Computed values

A film, in (001) orientation, of bismuth aluminum oxide BiAlO3 (thickness ≈ 10 Å, indices referred to the ordered cell, Y substituted for the outermost Bi) was studied in HSE06, where its E_vac − E_CBM equals 2.26 eV.

Within PBEsol, the (100) surface of ScHfTi2Sb2 (I4mm) (3.9 Å film) is found to have a surface energy σ of 1.71 J/m^2.

Within PBEsol, substitutional gallium on the aluminum site (6-fold site) in Ba-Al compound Ba7Al13 (No. 164) (1 of 26 replaced) is found to have a cell parameter a of 5.951 Å, a cell parameter along the c axis of 16.96 Å, an average distance from the dopant site to its 6 nearest neighbors of 3.018 Å and a relative change in volume per atom of -0.148 %.

Substitutional rhenium on the hafnium site in zircon-type hafnium orthosilicate (1 of 8 replaced) was studied in PBEsol (remark: doubtful: the result may have an error that comes from the set-up or the analysis), where its average distance from the dopant site to its 8 nearest neighbors equals 2.183 Å.